| Crystal | Space group | System | Theory | Result |
|---|---|---|---|---|
| tin molybdenum oxide (SnMoO<sub>5</sub>) | P2<sub>1</sub>/m | 2D form, 1-layer | HSE06@PBE | theoretical electronic band gap 4.28 eV |
| Be<sub>2</sub>Li<sub>2</sub>GeS | P4mm | neutral missing S atom, vs. pure elements, 24 atoms/cell | SevenNet-0+D3(BJ) (machine-learned potential) | formation energy 3.01 eV |